DFT results

SiO2(101) (α-cristobalite, 4.9 single silanols/nm²), band of the antisymmetric Hf-Cl stretch of Cl bonded to Hf (mixed with the torsion of OH bonded to Si; one mode per cell) at the reacting site before the step O-HfCl3* + H2 → O-HfHCl2* + HCl (earlier: HfCl4 binds at O-H and loses Cl as HCl), cell covering 1.6 square nanometres
functional: r2SCAN+rVV10
average length of the bonds undergoing the stretching vibration: 2.366 Å
Cartesian interatomic force constant along the bond: 12.0 eV/Å²